Relaxed structures from a DFT study of interstitial Ni at the Ga core of the Frank partial of vacancy type in GaAs (F-43m)

They can include metastable forms and reference structures, such as a clean host or a free molecule. Learned potentials proposed many of the starting structures, and made any amorphous part.

The defect in the dipole's cell (As308Ga308Ni), relaxed in r2SCAN:
617
Lattice="21.3215 -21.2769 -1.8854 20.0624 21.2769 1.9412 0 0 16.0337" pbc="T T T"
As 23.963 -11.881 0.048
Ga 26.281 -11.052 0.024
As 26.275 -8.597 0.027
Ga 28.522 -7.642 -0.016
As 33.052 -7.441 0.048
Ga 7.863 -6.639 0.043
As 28.477 -5.238 -0.003
Ga 24.008 -4.538 0.04
As 7.914 -4.169 0.031
Ga 30.537 -3.956 -0.05
Ga 10.277 -3.616 -0.032
Ga 3.352 -2.956 0.03
As 24.119 -2.105 0.032
Ga 26.403 -1.252 0.005
As 3.497 -0.471 0.042
As 37.715 -0.35 0.048
As 19.106 -18.34 0.091
Ga 21.492 -17.58 0.093
As 21.58 -15.118 0.072
Ga 23.937 -14.342 0.059
Ga 16.947 -14.095 0.076
As 17 -11.631 0.07
Ga 19.345 -10.946 0.064
Ga 12.427 -10.399 0.077
As 19.377 -8.497 0.061
As 12.444 -7.945 0.089
Ga 21.699 -7.753 0.051
Ga 14.812 -7.387 0.059
Ga 35.264 -6.255 0.057
As 21.708 -5.308 0.051
As 14.847 -4.956 0.061
Ga 17.192 -4.326 0.066
As 35.277 -3.726 0.059
Ga 37.64 -2.847 0.057
As 17.249 -1.908 0.09
Ga 19.564 -1.173 0.07
Ga 12.703 -0.594 0.095
Ga 14.958 2.116 0.217
As 12.602 1.737 0.871
Ga 9.472 7.564 1.787
As 7.358 6.181 1.938
As 14.093 7.653 1.924
As 9.531 10.024 1.877
As 16.305 11.026 1.949
Ga 11.678 11.339 1.921
Ga 27.456 -14.295 2.034
As 27.465 -11.794 2.039
Ga 29.678 -10.635 2.014
As 29.722 -8.168 2.03
Ga 25.136 -7.787 2.039
Ga 31.826 -6.784 2.039
As 25.131 -5.345 2.041
Ga 27.393 -4.434 2.024
As 31.859 -4.22 2.039
As 4.504 -3.835 2.032
Ga 6.893 -3.166 2.033
Ga 34.054 -2.888 2.047
Ni 29.836 -2.738 2.03
As 27.639 -2.013 2.029
Ga 23.012 -1.252 2.047
As 7.172 -0.653 2.022
As 34.081 -0.283 2.04
Ga 4.813 0.317 2.02
Ga 31.888 1 2.03
As 22.997 1.176 2.044
Ga 25.31 1.94 2.032
As 4.968 2.818 2.01
As 32.163 3.487 2.021
Ga 7.375 3.605 2.017
Ga 34.544 4.042 2.023
As 25.307 4.35 2.022
As 18.539 4.524 2.043
Ga 27.65 4.924 2.019
Ga 20.828 5.302 2.025
As 34.653 6.527 2.012
As 27.725 7.359 2.004
As 20.846 7.742 1.992
Ga 30.102 7.868 2.007
Ga 23.16 8.478 1.996
Ga 16.337 8.584 1.963
As 30.122 10.325 1.998
As 23.186 10.922 1.982
Ga 25.526 11.605 1.988
Ga 18.611 11.866 1.964
As 25.56 14.053 1.977
As 18.634 14.322 1.955
Ga 20.975 15.104 1.966
As 21.044 17.564 1.958
As 22.679 -18.407 2.102
Ga 17.939 -17.487 2.094
As 25.115 -15.15 2.067
As 18.061 -15.009 2.081
Ga 20.421 -14.279 2.077
As 20.473 -11.817 2.067
As 13.545 -11.33 2.07
Ga 22.808 -11.053 2.056
Ga 15.898 -10.712 2.073
As 22.829 -8.599 2.053
As 15.921 -8.262 2.074
As 8.957 -7.564 2.054
Ga 18.269 -7.619 2.067
Ga 11.306 -6.96 2.063
As 18.296 -5.183 2.071
As 11.323 -4.477 2.069
Ga 20.61 -4.452 2.059
Ga 13.732 -4.113 2.066
As 20.7 -2.017 2.061
As 13.707 -1.718 2.074
Ga 16.085 -1.075 2.08
Ga 38.954 0.458 2.051
As 16.259 1.316 2.092
Ga 18.526 2.094 2.061
Ga 13.995 5.259 2.126
As 11.572 4.742 2.536
As 12.747 1.498 3.385
As 10.849 6.879 3.662
Ga 12.896 8.276 3.905
As 12.891 10.709 3.923
As 15.145 14.252 3.943
As 17.504 17.6 3.948
As 19.97 20.877 3.948
Ga 26.268 -11.051 4.048
As 12.446 -7.933 4.044
Ga 28.498 -7.608 4.049
As 33.058 -7.454 4.024
Ga 24.012 -4.54 4.049
As 35.277 -3.727 4.039
Ga 3.353 -2.959 4.028
As 3.502 -0.476 4
Ga 1.163 0.397 3.996
Ga 35.369 0.528 4.043
As 26.404 1.13 4.048
Ga 21.867 2.016 4.048
Ga 15.044 2.111 4.027
As 8.554 2.612 4.045
As 35.619 3.058 4.033
Ga 3.748 3.65 3.995
As 28.74 4.116 4.045
As 21.918 4.451 4.036
Ga 31.127 4.486 4.038
Ga 24.226 5.187 4.04
Ga 17.433 5.346 4.045
As 31.21 6.943 4.017
Ga 33.574 7.487 4.019
As 24.273 7.619 4
As 17.439 7.78 3.986
Ga 26.611 8.275 3.987
Ga 19.735 8.585 3.997
As 26.64 10.71 3.986
As 19.747 11.034 3.975
Ga 29.014 11.253 3.999
Ga 15.129 11.772 3.952
Ga 22.074 11.796 3.983
As 22.118 14.253 3.972
Ga 24.471 14.969 3.983
Ga 17.464 15.131 3.956
Ga 19.873 18.4 3.957
As 19.107 -18.342 4.102
Ga 21.494 -17.584 4.107
As 21.578 -15.121 4.085
Ga 23.934 -14.346 4.075
Ga 16.946 -14.099 4.083
As 23.955 -11.883 4.064
As 17 -11.635 4.075
Ga 19.346 -10.947 4.072
Ga 12.434 -10.387 4.059
As 26.266 -8.594 4.052
As 19.378 -8.498 4.07
Ga 21.701 -7.754 4.06
Ga 14.811 -7.367 4.084
Ga 7.855 -6.634 4.058
Ga 35.266 -6.256 4.051
As 21.712 -5.31 4.062
As 28.462 -5.213 4.06
As 14.838 -4.93 4.093
Ga 17.189 -4.323 4.075
As 7.899 -4.162 4.062
Ga 30.534 -3.953 4.122
Ga 37.639 -2.845 4.06
As 24.121 -2.108 4.059
As 17.249 -1.905 4.064
Ga 26.406 -1.258 4.06
Ga 19.564 -1.167 4.053
Ga 12.708 -0.787 4.133
As 37.714 -0.349 4.054
Ga 8.247 0.111 4.147
As 30.568 0.544 4.059
As 19.566 1.264 4.09
As 15.172 4.504 4.086
Ga 10.267 -3.64 4.175
Ga 29.709 -1.681 4.184
Ga 11.029 3.089 4.25
As 10.352 -1.222 4.814
Ga 28.608 1.828 4.809
Ga 9.558 7.322 5.785
As 9.597 9.873 5.83
As 7.346 6.143 5.9
As 13.994 7.522 5.938
Ga 11.679 11.317 5.916
Ga 27.492 -14.317 6.048
As 27.487 -11.812 6.037
Ga 29.717 -10.683 5.96
As 29.777 -8.207 6.011
Ga 31.901 -6.813 6.048
As 4.468 -3.85 6.041
Ga 4.665 0.337 6.03
Ga 25.229 1.907 6.037
As 4.951 2.82 5.999
As 32.164 3.443 6.04
Ga 7.375 3.597 6.017
Ga 34.536 4.037 6.039
As 25.345 4.338 6.028
Ga 27.673 5.062 6.025
Ga 20.811 5.291 6.04
As 34.652 6.522 6.027
As 27.71 7.459 6.012
As 20.858 7.734 5.997
Ga 30.104 7.889 6.015
Ga 16.249 8.515 5.98
Ga 23.17 8.479 6.002
As 30.13 10.341 6.007
As 23.187 10.921 5.988
As 16.281 10.98 5.961
Ga 25.531 11.585 5.996
Ga 18.59 11.843 5.974
As 25.56 14.039 5.989
As 18.624 14.306 5.963
Ga 20.967 15.096 5.972
As 21.042 17.559 5.962
As 22.692 -18.406 6.114
Ga 17.937 -17.486 6.103
As 25.135 -15.151 6.075
As 18.059 -15.007 6.09
Ga 20.419 -14.275 6.086
As 20.475 -11.812 6.078
As 13.535 -11.31 6.078
Ga 22.809 -11.043 6.068
Ga 15.896 -10.725 6.079
As 22.835 -8.585 6.066
As 15.922 -8.281 6.076
Ga 25.142 -7.762 6.057
As 8.97 -7.57 6.06
Ga 18.265 -7.625 6.075
Ga 11.355 -7.089 6.076
As 25.141 -5.311 6.06
As 18.289 -5.191 6.077
As 11.408 -4.661 6.083
Ga 20.602 -4.459 6.065
Ga 27.397 -4.381 6.072
As 31.928 -4.301 6.067
Ga 13.744 -4.009 6.099
Ga 6.834 -3.167 6.064
Ga 34.091 -2.936 6.052
As 20.659 -2.025 6.067
As 27.759 -1.955 6.071
As 13.856 -1.565 6.14
Ga 22.971 -1.262 6.052
Ga 16.205 -1.033 6.085
As 6.923 -0.637 6.083
As 34.134 -0.323 6.053
Ga 38.963 0.454 6.06
Ga 31.955 0.915 6.055
As 22.947 1.166 6.05
As 16.059 1.369 6.133
Ga 18.392 2.109 6.078
As 18.51 4.535 6.068
Ga 13.899 5.074 6.072
As 12.11 3.429 6.383
As 10.382 -1.186 7.341
Ga 28.613 1.827 7.282
As 10.705 6.859 7.842
Ga 12.828 8.203 7.931
As 12.869 10.667 7.928
As 15.134 14.246 7.945
Ga 26.287 -11.043 8.045
Ga 28.54 -7.622 8.027
As 28.525 -5.214 8.044
As 7.914 -4.169 8.048
Ga 10.277 -3.615 7.984
Ga 3.352 -2.957 8.046
Ga 29.547 -1.699 8.049
Ga 26.352 -1.231 8.042
Ga 8.333 0.207 7.963
Ga 1.162 0.398 8.035
As 30.54 0.501 8.037
As 26.398 1.151 8.037
As 8.585 2.819 8.045
As 35.621 3.049 8.041
Ga 3.769 3.65 8.005
As 28.736 4.125 8.013
As 21.923 4.45 8.039
Ga 31.123 4.494 8.025
Ga 24.228 5.19 8.014
As 31.208 6.95 8.02
Ga 33.569 7.502 8.025
As 24.269 7.621 8.012
As 17.447 7.779 7.981
Ga 26.608 8.274 8.033
Ga 19.741 8.583 7.991
As 26.636 10.708 8.012
As 19.747 11.031 7.98
Ga 29.007 11.252 8.009
Ga 15.106 11.758 7.954
Ga 22.072 11.791 7.989
As 22.109 14.246 7.98
Ga 24.458 14.958 7.987
Ga 17.458 15.129 7.961
As 17.502 17.601 7.954
Ga 19.877 18.402 7.964
As 19.996 20.88 7.956
As 19.109 -18.341 8.108
Ga 21.494 -17.578 8.11
As 21.583 -15.116 8.089
Ga 23.939 -14.338 8.076
Ga 16.944 -14.098 8.094
As 23.968 -11.875 8.066
As 16.999 -11.633 8.087
Ga 19.344 -10.947 8.082
Ga 12.427 -10.398 8.094
As 26.291 -8.585 8.05
As 19.375 -8.498 8.08
As 12.443 -7.944 8.106
Ga 21.696 -7.753 8.071
As 33.078 -7.473 8.057
Ga 14.811 -7.387 8.075
Ga 7.862 -6.638 8.06
Ga 35.274 -6.263 8.067
As 21.703 -5.309 8.072
As 14.845 -4.956 8.077
Ga 24.001 -4.54 8.064
Ga 17.19 -4.326 8.082
Ga 30.566 -3.878 8.053
As 35.284 -3.734 8.068
Ga 37.642 -2.849 8.072
As 24.087 -2.108 8.061
As 17.242 -1.908 8.104
Ga 19.555 -1.171 8.082
Ga 12.703 -0.594 8.111
As 3.497 -0.472 8.059
As 37.716 -0.353 8.067
Ga 35.368 0.517 8.065
As 19.569 1.26 8.052
Ga 21.866 2.016 8.054
As 15.114 4.519 8.115
Ga 17.389 5.349 8.078
Ga 14.958 2.115 8.232
Ga 10.731 4.351 8.158
As 12.603 1.736 8.887
Ga 9.473 7.558 9.804
As 14.091 7.653 9.935
As 9.534 10.015 9.894
Ga 11.687 11.318 9.932
Ga 29.687 -10.633 10.031
As 29.764 -8.17 10.047
Ga 27.418 -4.385 10.042
As 4.503 -3.835 10.049
As 27.734 -1.953 10.046
As 7.173 -0.653 10.039
Ga 4.813 0.316 10.037
Ga 31.872 0.997 10.047
Ga 25.296 1.953 10.049
As 4.969 2.817 10.027
As 32.158 3.481 10.038
Ga 7.376 3.603 10.034
Ga 34.541 4.036 10.04
As 25.301 4.361 10.039
Ga 27.646 4.929 10.036
Ga 20.827 5.303 10.042
As 7.359 6.178 9.955
As 34.65 6.523 10.029
As 27.723 7.363 10.021
As 20.844 7.743 10.009
Ga 30.099 7.874 10.024
Ga 23.159 8.479 10.013
Ga 16.336 8.583 9.978
As 30.121 10.329 10.015
As 23.185 10.923 9.999
As 16.304 11.026 9.963
Ga 25.525 11.605 10.005
Ga 18.61 11.866 9.979
As 25.56 14.053 9.994
As 18.633 14.322 9.969
Ga 20.974 15.103 9.981
As 21.043 17.563 9.974
As 22.68 -18.407 10.119
Ga 17.94 -17.487 10.109
As 25.117 -15.149 10.083
As 18.063 -15.008 10.097
Ga 20.424 -14.275 10.094
Ga 27.459 -14.294 10.051
As 20.478 -11.812 10.084
As 27.473 -11.792 10.056
As 13.544 -11.33 10.087
Ga 22.814 -11.043 10.073
Ga 15.897 -10.712 10.09
As 22.84 -8.585 10.07
As 15.919 -8.263 10.091
Ga 25.15 -7.764 10.056
As 8.956 -7.563 10.072
Ga 18.265 -7.62 10.084
Ga 11.305 -6.96 10.08
Ga 31.895 -6.792 10.056
As 25.155 -5.313 10.058
As 18.289 -5.184 10.088
As 11.322 -4.477 10.086
Ga 20.601 -4.452 10.076
As 31.899 -4.283 10.056
Ga 13.731 -4.113 10.083
Ga 6.892 -3.166 10.05
Ga 34.057 -2.932 10.063
As 20.675 -2.016 10.078
As 13.706 -1.718 10.091
Ga 22.978 -1.247 10.064
Ga 16.083 -1.074 10.097
As 34.068 -0.302 10.057
Ga 38.957 0.456 10.068
As 22.987 1.18 10.061
As 16.258 1.317 10.109
Ga 18.525 2.095 10.078
As 18.538 4.525 10.06
Ga 13.996 5.259 10.139
As 11.573 4.739 10.55
As 12.748 1.497 11.403
As 10.851 6.873 11.679
Ga 12.899 8.268 11.922
As 12.897 10.698 11.94
Ga 28.516 -7.59 12.04
As 33.083 -7.486 12.05
As 28.512 -5.192 12.047
Ga 3.353 -2.96 12.045
Ga 29.546 -1.697 12.039
As 3.502 -0.476 12.017
Ga 1.165 0.397 12.012
Ga 35.367 0.52 12.049
Ga 15.043 2.113 12.045
As 35.621 3.052 12.047
Ga 3.749 3.651 12.012
Ga 31.123 4.492 12.047
As 31.208 6.948 12.031
Ga 33.573 7.487 12.035
As 24.271 7.622 12.018
As 17.437 7.781 12.003
Ga 26.61 8.277 12.004
Ga 19.734 8.586 12.014
As 26.639 10.711 12.003
As 19.745 11.035 11.992
Ga 29.013 11.254 12.017
Ga 15.131 11.769 11.968
Ga 22.072 11.796 12
As 15.149 14.249 11.96
As 22.116 14.253 11.989
Ga 24.47 14.969 12
Ga 17.466 15.129 11.973
As 17.505 17.598 11.965
Ga 19.873 18.399 11.974
As 19.972 20.876 11.965
As 19.108 -18.341 12.118
Ga 21.495 -17.582 12.123
As 21.58 -15.119 12.101
Ga 23.936 -14.342 12.091
Ga 16.946 -14.099 12.098
As 23.96 -11.878 12.079
As 17 -11.636 12.091
Ga 26.274 -11.042 12.06
Ga 19.346 -10.947 12.088
Ga 12.434 -10.387 12.076
As 26.282 -8.582 12.061
As 19.377 -8.498 12.085
As 12.445 -7.934 12.061
Ga 21.699 -7.754 12.074
Ga 14.81 -7.367 12.101
Ga 7.855 -6.634 12.076
Ga 35.276 -6.265 12.074
As 21.706 -5.31 12.075
As 14.835 -4.931 12.111
Ga 24.005 -4.542 12.059
Ga 17.186 -4.323 12.094
As 7.898 -4.162 12.08
Ga 30.564 -3.875 12.054
As 35.284 -3.735 12.064
Ga 37.642 -2.848 12.078
As 24.089 -2.11 12.064
As 17.242 -1.904 12.084
Ga 19.555 -1.165 12.075
Ga 26.356 -1.237 12.059
As 37.715 -0.352 12.069
As 30.542 0.501 12.057
As 26.397 1.146 12.059
As 19.562 1.265 12.109
Ga 21.862 2.018 12.068
As 8.555 2.611 12.062
As 28.737 4.118 12.059
As 15.17 4.507 12.104
As 21.916 4.453 12.054
Ga 24.223 5.191 12.06
Ga 17.432 5.347 12.062
Ga 10.267 -3.64 12.193
Ga 12.709 -0.787 12.152
Ga 8.247 0.11 12.164
Ga 11.029 3.088 12.267
As 10.352 -1.222 12.832
Ga 28.613 1.825 12.807
Ga 9.56 7.316 13.802
As 9.6 9.863 13.846
As 7.348 6.141 13.917
Ga 11.687 11.296 13.938
Ga 29.717 -10.684 13.97
As 29.777 -8.208 14.011
Ga 31.901 -6.813 14.044
Ga 27.398 -4.381 14.036
As 31.928 -4.3 14.038
As 27.761 -1.955 14.036
Ga 4.665 0.337 14.047
Ga 31.954 0.915 14.041
As 4.952 2.819 14.016
As 32.164 3.442 14.036
Ga 7.376 3.596 14.034
Ga 34.536 4.037 14.047
As 25.344 4.338 14.045
Ga 27.673 5.062 14.041
As 34.652 6.522 14.041
As 13.993 7.524 13.96
As 27.709 7.459 14.028
As 20.857 7.735 14.015
Ga 30.104 7.888 14.032
Ga 16.248 8.516 13.998
Ga 23.169 8.48 14.021
As 30.129 10.341 14.024
As 23.187 10.922 14.006
As 16.28 10.981 13.981
Ga 25.53 11.586 14.013
Ga 18.589 11.843 13.993
As 25.559 14.039 14.007
As 18.623 14.307 13.982
Ga 20.966 15.095 13.99
As 21.042 17.558 13.98
As 22.691 -18.406 14.131
Ga 17.937 -17.484 14.118
As 25.135 -15.151 14.091
As 18.059 -15.005 14.106
Ga 20.419 -14.275 14.102
Ga 27.492 -14.317 14.063
As 20.475 -11.811 14.093
As 27.486 -11.812 14.051
As 13.535 -11.31 14.094
Ga 22.809 -11.042 14.082
Ga 15.896 -10.725 14.095
As 22.835 -8.584 14.078
As 15.922 -8.282 14.092
Ga 25.142 -7.762 14.063
As 8.97 -7.571 14.077
Ga 18.265 -7.625 14.091
Ga 11.355 -7.089 14.093
As 25.141 -5.31 14.064
As 18.289 -5.191 14.093
As 11.408 -4.662 14.1
Ga 20.602 -4.458 14.082
Ga 13.744 -4.009 14.118
As 4.468 -3.85 14.058
Ga 6.835 -3.167 14.081
Ga 34.091 -2.936 14.073
As 20.659 -2.025 14.084
Ga 22.971 -1.262 14.074
Ga 16.205 -1.032 14.106
As 6.923 -0.637 14.1
As 34.134 -0.323 14.062
Ga 38.963 0.455 14.075
As 22.947 1.166 14.067
Ga 25.228 1.907 14.058
Ga 18.391 2.11 14.098
As 18.509 4.536 14.087
Ga 13.899 5.075 14.092
Ga 20.81 5.292 14.06
As 13.855 -1.566 14.16
As 16.058 1.371 14.151
As 12.108 3.432 14.4
Ga 28.608 1.83 15.28
As 10.382 -1.186 15.359
Ga 29.707 -1.684 15.911
As 10.705 6.859 15.861
Ga 8.333 0.207 15.98
As 30.566 0.543 16.035
As 26.404 1.135 16.047
Ga 3.768 3.65 16.021
As 28.739 4.123 16.027
Ga 31.127 4.487 16.034
Ga 24.231 5.186 16.033
As 31.21 6.945 16.034
Ga 33.57 7.501 16.04
As 24.27 7.618 16.03
As 17.447 7.78 15.999
Ga 12.828 8.203 15.957
Ga 26.609 8.273 16.05
Ga 19.741 8.583 16.009
As 12.868 10.667 15.958
As 26.637 10.706 16.029
As 19.747 11.031 15.998
Ga 29.008 11.25 16.027
Ga 15.106 11.758 15.976
Ga 22.072 11.792 16.007
As 15.134 14.246 15.974
As 22.109 14.246 15.997
Ga 24.458 14.958 16.004
Ga 17.458 15.129 15.983
As 17.502 17.601 15.974
Ga 19.877 18.403 15.982
As 19.996 20.88 15.973
Ga 1.161 0.398 16.051
Ga 35.37 0.526 16.071
As 19.572 1.258 16.07
Ga 21.87 2.014 16.073
As 8.586 2.819 16.062
As 35.619 3.056 16.054
As 21.925 4.449 16.057
As 15.113 4.519 16.134
Ga 17.389 5.349 16.096
Ga 10.731 4.352 16.178
